DFT results

r²SCAN+SOC gives Cu substituting for Pt in orthorhombic PtSi [Pnma] (1 in 16) a density of electronic states g(E) within roughly 0.4 eV on either side of the Fermi level of 0.251 states/eV per atom. r²SCAN+SOC predicts that a Si-on-As substitution (Si_As) in As2BaRuTa [I-4m2, tetragonal] (1 out of 10) has a density of electronic states g(E) within roughly 0.4 eV on either side of the Fermi level of 0.449 states/eV per atom. rVV10 gives a N-on-S substitution (N_S) (site 1 of 6) in MoS3TaTe [Pm, monoclinic] (1 out of 12) a density of electronic states g(E) within roughly 0.4 eV on either side of the Fermi level of 0.428 states/eV per atom. PBEsol predicts that Cu3Au-type Ir3V has a density of electronic states g(E) within roughly 0.4 eV on either side of the Fermi level of 0.668 states/eV per atom. HISS gives NiSbSn [R-3m, rhombohedral] a density of electronic states g(E) within roughly 0.4 eV on either side of the Fermi level of 0.359 states/eV per atom. r²SCAN gives HgLaPd3Rh [R3m, rhombohedral] a density of electronic states g(E) within roughly 0.4 eV on either side of the Fermi level of 0.687 states/eV per atom and a mixing energy relative to LaPd4Hg and LaRh4Hg in the F-43m structure of 27.84 meV/atom. r²SCAN predicts that a neutral vacancy on the La sublattice (V_La) (8-fold site) in Ga2Ir3La3 [P21/m, monoclinic] (calculated in a cell of 32 atoms) has a density of electronic states g(E) within roughly 0.4 eV on either side of the Fermi level of 0.598 states/eV per atom. SG4 predicts that a neutral vacancy on the O sublattice (V_O) in OTi5 [C2/c, monoclinic] (calculated in a cell of 36 atoms) has a density of electronic states g(E) within roughly 0.4 eV on either side of the Fermi level of 0.958 states/eV per atom. HSE06 gives a Te-on-Se substitution (Te_Se) (site 3 of 3) in Nb2S5Se3W2 [P1, triclinic] (1 out of 6) a density of electronic states g(E) within roughly 0.4 eV on either side of the Fermi level of 0.279 states/eV per atom. LDA gives MgScIr4Ga2 [P4/mmm] a density of electronic states g(E) within roughly 0.4 eV on either side of the Fermi level of 0.193 states/eV per atom. PBEsol predicts that Sb substituting for Si in Hf3Si2 [P4/mbm] (1 in 12) has a density of electronic states g(E) within roughly 0.4 eV on either side of the Fermi level of 0.640 states/eV per atom. r²SCAN+SOC predicts that α-tantalum hemicarbide has a density of electronic states g(E) within roughly 0.4 eV on either side of the Fermi level of 0.203 states/eV per atom. r²SCAN+SOC predicts that a Cd-on-Ag substitution (Cd_Ag) in AgCaGaMg [F-43m, cubic] (1 out of 8) has a density of electronic states g(E) within roughly 0.4 eV on either side of the Fermi level of 0.383 states/eV per atom. PBEsol gives a Ni-on-Au substitution (Ni_Au) in AuCu5Zn2 [Pbam, orthorhombic] (1 out of 4) a density of electronic states g(E) within roughly 0.4 eV on either side of the Fermi level of 0.307 states/eV per atom. r²SCAN gives a Se-on-B substitution (Se_B) in niobium diboride [P-3m1, trigonal] (1 out of 36) a density of electronic states g(E) within roughly 0.4 eV on either side of the Fermi level of 0.376 states/eV per atom. HISS gives Nb4MnRuIr6 [C2/m] a density of electronic states g(E) within roughly 0.4 eV on either side of the Fermi level of 0.351 states/eV per atom, a spin polarization ratio near the Fermi energy of -27.10 % and a largest single-site spin moment (m_max) of 4.123 μB. vdW-DF-cx predicts that Pd4PtRuSc8Zn2 [C2/m, monoclinic] has a density of electronic states g(E) within roughly 0.4 eV on either side of the Fermi level of 0.665 states/eV per atom. SOGGA predicts that Ni2Si6Ti [P-3m1, trigonal] has a density of electronic states g(E) within roughly 0.4 eV on either side of the Fermi level of 0.370 states/eV per atom. HISS gives Ag2Au [I4/mmm, tetragonal] a density of electronic states g(E) within roughly 0.4 eV on either side of the Fermi level of 0.239 states/eV per atom. PBEsol predicts that FeNiO6Sr2 [Fm-3m, cubic] has a density of electronic states g(E) within roughly 0.4 eV on either side of the Fermi level of 0.564 states/eV per atom and a largest single-site spin moment (m_max) of 2.465 μB. HISS gives orthorhombic ruthenium diboride a density of electronic states g(E) within roughly 0.4 eV on either side of the Fermi level of 0.117 states/eV per atom. WC predicts that CoMg4 [C2/c, monoclinic] has a density of electronic states g(E) within roughly 0.4 eV on either side of the Fermi level of 0.568 states/eV per atom, a spin polarization ratio near the Fermi energy of -33.40 % and a largest single-site spin moment (m_max) of 1.006 μB. r²SCAN gives a neutral vacancy on the C sublattice (V_C) (next to 4 Hf and 2 Zr) in C4Hf3Zr [Pm-3m, cubic] (calculated in a cell of 32 atoms) a density of electronic states g(E) within roughly 0.4 eV on either side of the Fermi level of 0.173 states/eV per atom. PBEsol gives Ba2EuPd4SrZn4 [C2/m, monoclinic] a density of electronic states g(E) within roughly 0.4 eV on either side of the Fermi level of 0.938 states/eV per atom, a spin polarization ratio near the Fermi energy of 55.34 % and a largest single-site spin moment (m_max) of 6.512 μB. HSE06 gives an Ag-on-Zn substitution (Ag_Zn) in Pt6ScZn [P4/mmm, tetragonal] (1 out of 4) a density of electronic states g(E) within roughly 0.4 eV on either side of the Fermi level of 0.605 states/eV per atom. PBEsol predicts that a neutral Ti-on-V antisite in TiVO3 [R32] (40-atom cell) (remark: not the ground state) has a density of electronic states g(E) within roughly 0.4 eV on either side of the Fermi level of 0.510 states/eV per atom, a spin polarization ratio near the Fermi energy of 26.05 %, a total magnetization of the cell of 10.92 μB and a largest single-site spin moment (m_max) of 1.278 μB. r²SCAN+rVV10 gives a neutral vacancy on the Se sublattice (V_Se) in Pb2Pd3Se2 [R-3m, rhombohedral] (calculated in a cell of 28 atoms) a density of electronic states g(E) within roughly 0.4 eV on either side of the Fermi level of 0.351 states/eV per atom. rev-vdW-DF2 gives a neutral Ag antisite on the Si site (Ag_Si) in AgSiSr [P63/mmc, hexagonal] (calculated in a cell of 24 atoms) a density of electronic states g(E) within roughly 0.4 eV on either side of the Fermi level of 0.543 states/eV per atom. HSE06 predicts that HfHgLi4 [C2/m, monoclinic] has a density of electronic states g(E) within roughly 0.4 eV on either side of the Fermi level of 0.466 states/eV per atom. HISS predicts that a neutral Ge-on-Sn antisite (site 1 of 4) in Sn2Ge3 [Cm] (30-atom cell) has a density of electronic states g(E) within roughly 0.4 eV on either side of the Fermi level of 0.030 states/eV per atom. OFR2 gives an Ag-on-Cu substitution (Ag_Cu) in CdCu2GeSe2Te2 [Fmm2, orthorhombic] (25% Ag-doped) a density of electronic states g(E) within roughly 0.4 eV on either side of the Fermi level of 0.143 states/eV per atom. HSE06 gives a neutral vacancy on the Sn sublattice (V_Sn) in AuCa3Ge2Sn3 [P31m, trigonal] (calculated in a cell of 27 atoms) a density of electronic states g(E) within roughly 0.4 eV on either side of the Fermi level of 0.306 states/eV per atom.